Simulation summary

Task: estimate the HSE06 hybrid DFT result for Zr$_{5}$TaRu$_{8}$Ga$_{2}$ (No. 10) ((100)-plane biaxial strain: +2.4%).
Answer: density of electronic states g(E) within roughly 0.4 eV on either side of the Fermi level 0.236 states/eV per atom, strain energy E$_{s}$ 20.07 meV/atom and average in-plane stress (σ$_{xx}$ + σ$_{yy}$)/2 (tensile > 0) 8.074 GPa